crystal & system & functional & remark & result \\
\hline
wurtzite AlN with Y on 16.7% of the cation sites & (0001) film at +2% biaxial strain, one quasi-random Al40Y8N48 cell & r2SCAN+rVV10 & this method missed its lab check & optical permittivity perpendicular to c 4.75; optical permittivity along c 4.87 \\
amorphous InGaZnO4 & O atom (bonded to 1 In, 1 Ga and 1 Zn at 1.83 to 2.14 Å), defect-free, quenched sample 8 & HSE06 on r2SCAN geometries & such values missed their lab check; a learned potential made the glass & quadrupole coupling C_Q of ¹⁷O 4.90 MHz \\
bilayer of GaSe-type Ga2SSe (Se-Ga-Ga-S from the bottom) on H-MoTe2 sliding from AbA BaaB to AbA CbbC stacking & stacking order: bottom → top, anions: uppercase, in-plane lattices: strained to match & HSE06-D3(BJ) on r2SCAN+rVV10 geometries & not checked against measurements & change in the electrostatic potential step (vacuum above minus below) 12.8 mV; switchable 2D polarization (half the magnitude of the change in the vertical dipole per area) 0.057 pC/m \\
LiF(100) & top Li atom (originally bonded to 5 F) carrying 1 H (the surface has 1 F fewer), lateral cell area of 1.18 nm² & r2SCAN+rVV10 & - & Bader charge of the Li atom 0.91 e; outward displacement of the Li atom 0.01 Å; length of the Li atom's shortest bond to the surface 1.96 Å; number of the Li atom's remaining bonds to the surface 4 \\